| Crystal | Case | Functional | Remark | (+6/+4) charge transition level above the VBM of amorphous In<sub>2</sub>O<sub>3</sub> [eV] |
|---|---|---|---|---|
| O-site C near the a-HfO<sub>2</sub>/a-In<sub>2</sub>O<sub>3</sub> interface | distance from interface 1 into the amorphous In<sub>2</sub>O<sub>3</sub>: 2.3 Å | HSE | one site in one model; one charge is only metastable; includes a wider rearrangement of the stack; an unsure charge correction; this method missed its lab check | 3.52 |